DFT results

CaCu2F9(01-11) (space group #150), F-terminated, with F and F beneath, from the bulk band edges by r²SCAN (remark: The work function lies outside the usual range, so it may be wrong; The electron affinity lies outside the usual range, so it may be wrong) -> EA 9.2 eV
NZP-type SrZr4(PO4)6, Cl_O, 18f position, fractional coordinates 0.06, 0.22, 0.4, synthesis conditions most favouring the defect by r²SCAN with HSE06 band edges -> formation energy (E_F = E_g/2) 0.97 eV